A neutral missing iridium atom (v_Ir) in IrO2 in #136 (supercell of 24 atoms, under iridium-rich conditions) was studied in PET-OMat-S (machine-learned potential), where its formation energy equals 2.63 eV. Within r²SCAN, neutral antisite indium on the gallium sublattice (In_Ga) (next to 1 As and 3 P) in In2Ga3P3As2 in #8 (30-atom supercell, referenced to the pure elements) (remark: doubtful: it includes the strain energy of another functional's geometry) is found to have a formation energy of 0.08 eV.